| compound | space group | case | functional | remark | result |
|---|---|---|---|---|---|
| MoIr₂Co | Cmcm, #63 | neutral iridium antisite on the molybdenum site (Ir_Mo), 32-atom cell | DFT-r2SCAN | - | mean outward displacement of first-shell atoms from the defect site -0.004 Å; largest atomic shift in the host crystal 0.035 Å |
| Cd₄ZnSeTe₄ | Cm, #8 | neutral tellurium vacancy defect (v_Te) (site 2 of 4), 30-atom cell | DFT-r2SCAN | - | mean outward displacement of first-shell atoms from the defect site -0.400 Å; largest atomic shift in the host crystal 0.825 Å |
| FeNi₂ | P3̄m1, #164 | neutral iron antisite on the nickel site (Fe_Ni), 27-atom cell | DFT-r2SCAN | - | mean outward displacement of first-shell atoms from the defect site 0.008 Å; largest atomic shift in the host crystal 0.026 Å |
| MgRhGa | P31m, #157 | neutral gallium vacancy defect (v_Ga), 27-atom cell | DFT-r2SCAN | - | mean outward displacement of first-shell atoms from the defect site -0.092 Å; largest atomic shift in the host crystal 0.556 Å |
| Zr₂TiNb₃N₆ | P3m1, #156 | neutral zirconium vacancy defect (v_Zr) (site 2 of 2), 48-atom cell | DFT-r2SCAN | - | mean outward displacement of first-shell atoms from the defect site 0.053 Å; largest atomic shift in the host crystal 0.064 Å |
| InGaAlSb₃ | Cm, #8 | neutral gallium vacancy defect (v_Ga), 36-atom cell | DFT-r2SCAN | - | mean outward displacement of first-shell atoms from the defect site -0.224 Å; largest atomic shift in the host crystal 0.386 Å |
| Tl3AsSe3 | R3m | neutral Tl vacancy, 28-atom cell | DFT-r2SCAN | - | mean outward displacement of first-shell atoms from the defect site -0.040 Å; largest atomic shift in the host crystal 0.255 Å |
| CaRu6P4 | P-6m2 | neutral P vacancy (9-fold site), 33-atom cell | DFT-r2SCAN | - | mean outward displacement of first-shell atoms from the defect site -0.131 Å; largest atomic shift in the host crystal 0.335 Å |
| Fe₂NiZnN | P4/mmm, #123 | neutral nickel vacancy defect (v_Ni), 30-atom cell | DFT-r2SCAN | - | mean outward displacement of first-shell atoms from the defect site 0.001 Å; largest atomic shift in the host crystal 0.047 Å |
| Ga2NAs | R3m | neutral N vacancy, 28-atom cell | DFT-r2SCAN | - | mean outward displacement of first-shell atoms from the defect site -0.239 Å; largest atomic shift in the host crystal 1.620 Å |
| RbCd₄P₂As | R3̄m, #166 | neutral rubidium vacancy defect (v_Rb), 32-atom cell | DFT-r2SCAN | - | mean outward displacement of first-shell atoms from the defect site -0.042 Å; largest atomic shift in the host crystal 0.116 Å |
| Mg₂InGa | P4/mmm, #123 | neutral indium antisite on the magnesium site (In_Mg), 32-atom cell | DFT-r2SCAN | - | mean outward displacement of first-shell atoms from the defect site 0.062 Å; largest atomic shift in the host crystal 0.265 Å |
| SrLaPt₂P₂ | P3̄m1, #164 | neutral strontium antisite on the lanthanum site (Sr_La), 24-atom cell | DFT-r2SCAN | - | mean outward displacement of first-shell atoms from the defect site 0.016 Å; largest atomic shift in the host crystal 0.024 Å |
| Ti₃Si₅C₈ | Pm, #6 | neutral titanium vacancy defect (v_Ti) (site 1 of 3), 32-atom cell | DFT-r2SCAN | - | mean outward displacement of first-shell atoms from the defect site -0.300 Å; largest atomic shift in the host crystal 1.602 Å |
| In₅Ga₂PSb₆ | Cm, #8 | neutral gallium vacancy defect (v_Ga) (site 1 of 2), 42-atom cell | DFT-r2SCAN | - | mean outward displacement of first-shell atoms from the defect site -0.211 Å; largest atomic shift in the host crystal 0.402 Å |
| AgCu₉ | Cmmm, #65 | neutral silver vacancy defect (v_Ag), 50-atom cell | DFT-r2SCAN | - | mean outward displacement of first-shell atoms from the defect site -0.092 Å; largest atomic shift in the host crystal 0.163 Å |
| Sn₄S₅Te₃ | Pm, #6 | neutral sulfur antisite on the tellurium site (S_Te) (site 2 of 3), 24-atom cell | r²SCAN+D3(BJ) | - | mean outward displacement of first-shell atoms from the defect site -0.044 Å; largest atomic shift in the host crystal 0.099 Å |
| Y5Au2Sb | I4/mcm | neutral Sb vacancy, 32-atom cell | DFT-r2SCAN | - | mean outward displacement of first-shell atoms from the defect site 0.032 Å; largest atomic shift in the host crystal 0.040 Å |
| ScPtPd₆ | P4/mmm, #123 | neutral palladium antisite on the platinum site (Pd_Pt), 32-atom cell | DFT-r2SCAN | - | mean outward displacement of first-shell atoms from the defect site 0.005 Å; largest atomic shift in the host crystal 0.008 Å |
| LuAlNb₂O₈ | P1, #1 | neutral niobium vacancy defect (v_Nb) (5-fold site), 36-atom cell | DFT-HSE06 | - | mean outward displacement of first-shell atoms from the defect site 0.205 Å; largest atomic shift in the host crystal 0.572 Å |
| Hf3ZrC2Sn2 | P3m1 | neutral C vacancy (next to 3 Hf and 3 Zr), 32-atom cell | DFT-r2SCAN | - | mean outward displacement of first-shell atoms from the defect site 0.066 Å; largest atomic shift in the host crystal 0.070 Å |
| B₈N₃P₄As | Pmm2, #25 | neutral boron antisite on the arsenic site (B_As), 64-atom cell | DFT-r2SCAN | - | mean outward displacement of first-shell atoms from the defect site -0.217 Å; largest atomic shift in the host crystal 0.256 Å |
| Ag₂Zn₅Al | I4/mmm, #139 | neutral silver antisite on the aluminum site (Ag_Al), 32-atom cell | DFT-r2SCAN | - | mean outward displacement of first-shell atoms from the defect site 0.023 Å; largest atomic shift in the host crystal 0.061 Å |
| Cu2Te | C2/m | neutral Cu vacancy (11-fold site), 24-atom cell | r²SCAN+D3(BJ) | - | mean outward displacement of first-shell atoms from the defect site -0.029 Å; largest atomic shift in the host crystal 0.196 Å |
| Pd₃Ni₃GeSi₅ | P4mm, #99 | neutral germanium vacancy defect (v_Ge), 48-atom cell | DFT-r2SCAN | doubtful: the result may have an error that comes from the set-up or the analysis | mean outward displacement of first-shell atoms from the defect site -0.037 Å |
| Cu₂SnS₂Se | Cm, #8 | neutral tin antisite on the selenium site (Sn_Se), 36-atom cell | DFT-r2SCAN | - | mean outward displacement of first-shell atoms from the defect site 0.111 Å; largest atomic shift in the host crystal 0.348 Å |
| In2Ga4AlSb7 | Imm2 | neutral Sb vacancy (next to 1 Al and 3 Ga), 28-atom cell | DFT-r2SCAN | - | mean outward displacement of first-shell atoms from the defect site -0.359 Å; largest atomic shift in the host crystal 0.926 Å |
| Mg₃ZnIn | C2/m, #12 | neutral magnesium vacancy defect (v_Mg) (next to 3 In, 7 Mg and 3 Zn), 30-atom cell | DFT-r2SCAN | - | mean outward displacement of first-shell atoms from the defect site -0.019 Å; largest atomic shift in the host crystal 0.261 Å |
| YNi₄In | F4̄3m, #216 | neutral yttrium antisite on the indium site (Y_In), 24-atom cell | DFT-r2SCAN | - | mean outward displacement of first-shell atoms from the defect site 0.020 Å; largest atomic shift in the host crystal 0.065 Å |
| B₄PAs₂Sb | Pmm2, #25 | neutral arsenic antisite on the antimony site (As_Sb), 32-atom cell | DFT-r2SCAN | - | mean outward displacement of first-shell atoms from the defect site -0.121 Å; largest atomic shift in the host crystal 0.122 Å |
| MgCd2Zn4Te7 | R3m | neutral Mg-on-Zn antisite (site 1 of 4), 42-atom cell | DFT-HSE06 | - | mean outward displacement of first-shell atoms from the defect site 0.098 Å; largest atomic shift in the host crystal 0.113 Å |
| Zr₃Ti₄As₄ | Immm, #71 | neutral zirconium vacancy defect (v_Zr) (11-fold site), 33-atom cell | DFT-r2SCAN | - | mean outward displacement of first-shell atoms from the defect site 0.006 Å; largest atomic shift in the host crystal 0.289 Å |